1. SnSiO4 in Cmmm, (010) surface, 12.9 Å film: LAK (remark: doubtful: it includes the strain energy of another functional's geometry) surface energy 1.42 J/m2
2. AgAsO2 in C2, (001) surface, 12.6 Å film: DFT-PBE (remark: doubtful: it includes the strain energy of another functional's geometry) surface energy 0.32 J/m2
3. Mg₃Au(0001) in P6₃/mmc, no. 194, 4.2 Å film: SevenNet-l3i5 (machine-learned potential) surface energy 0.69 J/m2
4. LaSi₂TaO₈(100) in I-4m2, no. 119, 10.3 Å film: PW91 (remark: doubtful: it includes the strain energy of another functional's geometry) surface energy 0.45 J/m2
5. Ca₄PAsI₂(010) in C2/m, no. 12, 6.5 Å film: DFT-PBE surface energy 0.70 J/m2
6. Mo3TlTe3 in P63/m, (0001) surface, 9.1 Å film: PET-OMat-S (machine-learned potential) surface energy 0.71 J/m2
7. PtCuO2 in Pmna, (110) surface, 4.9 Å film: DFT-PBEsol surface energy 1.37 J/m2
8. FeSi-type RuGe(001), 12.2 Å film: DFT-PBE surface energy 1.61 J/m2
9. ZrPtGe₂(100) in Pmn2₁, no. 31, 8.2 Å film: PET-MAD-S 1.6 (machine-learned potential) surface energy 1.35 J/m2
10. zinc-blende FeN in F-43m, (110) surface, 10.3 Å film: RPBE (remark: doubtful: it includes the strain energy of another functional's geometry) surface energy 1.71 J/m2
11. AgGaSeTe(010) in Cm, no. 8, 5.9 Å film: r²SCAN+rVV10 (remark: doubtful: it includes the strain energy of another functional's geometry) surface energy 0.68 J/m2
12. CdHgTe₂(11-20) in R3m, no. 160, 9.4 Å film: Stillinger-Weber (force field) surface energy 0.51 J/m2
13. HfW(100) in Cmmm, no. 65, 10.0 Å film: DFT-PBEsol (remark: doubtful: it includes the strain energy of another functional's geometry) surface energy 2.50 J/m2
14. CSi₃(11-20) in P3m1, no. 156, 5.1 Å film: PET-OMAD-S (machine-learned potential) surface energy 1.01 J/m2
15. Sn₂SeTe(11-20) in R-3m, no. 166, 8.8 Å film: PET-OMAD-S (machine-learned potential) surface energy 0.30 J/m2
16. Mg₅ZnO₆(010) in Cmmm, no. 65, 6.3 Å film: DFT-r2SCAN surface energy 1.08 J/m2
17. ZrO₂(100) in P4₂/nmc, no. 137, 7.2 Å film: DFT-r2SCAN (remark: doubtful: it includes the strain energy of another functional's geometry) surface energy 1.22 J/m2; vs experimental value: ZrO2 (tetragonal, P42/nmc): mean surface energy 0.9 J/m² (powder, nanostructure, surface enthalpy, nanocrystalline, area from XRD crystallite size, oxide melt solution calorimetry)
18. MgSiO3 in R3c, (11-20) surface, 7.3 Å film: DFT (LDA) (remark: doubtful: it includes the strain energy of another functional's geometry) surface energy 1.63 J/m2
19. VO₂(R), (100) surface plane, 11.3 Å film: DFT (LDA) surface energy 0.99 J/m2
20. CsTlClI(110) in P4mm, no. 99, 3.4 Å film: DFT-r2SCAN surface energy 0.11 J/m2
21. TaWN₂(11-20) in P-6m2, no. 187, 4.4 Å film: PET-OMat-S (machine-learned potential) surface energy 2.15 J/m2
22. Ga3PAsSb in P3m1, (11-20) surface, 4.1 Å film: DFT-PBEsol surface energy 0.50 J/m2
23. VCoSi in Pnma, (100) surface, 8.9 Å film: WC (remark: doubtful: it includes the strain energy of another functional's geometry) surface energy 3.56 J/m2
24. In2SiS in R3m, (11-20) surface, 6.4 Å film: r²SCAN+rVV10 (remark: doubtful: it includes the strain energy of another functional's geometry) surface energy 0.61 J/m2
25. RhPb2 in I4/mcm, (101) surface, 4.5 Å film: DFT-r2SCAN (remark: doubtful: it includes the strain energy of another functional's geometry) surface energy 0.66 J/m2
26. Cd₂Hg₃ZnTe₆(010) in Cm, no. 8, 6.7 Å film: WC (remark: doubtful: it includes the strain energy of another functional's geometry) surface energy 0.26 J/m2
27. L12 Fe3Pt in Pm-3m, (111) surface, 8.6 Å film: LDA (VWN) (remark: doubtful: it includes the strain energy of another functional's geometry) surface energy 2.46 J/m2
28. BaMgC2O6 in R-3m, (11-20) surface, 7.6 Å film: PET-MAD-S 1.6+D3(BJ) (machine-learned potential) surface energy 1.07 J/m2
29. MgSn₂O₅(001) in Cmcm, no. 63, 5.1 Å film: MACE-MPA-0 (machine-learned potential) surface energy 1.68 J/m2
30. WC-type VN(11-20), 4.1 Å film: DFT-PBEsol (remark: doubtful: it includes the strain energy of another functional's geometry) surface energy 3.56 J/m2
31. body-centered cubic Ra(110), 17.9 Å film: DFT-PBEsol surface energy 0.31 J/m2
32. MgCdS₂(11-20) in R-3m, no. 166, 3.8 Å film: PET-MAD-S 1.6 (machine-learned potential) surface energy 0.62 J/m2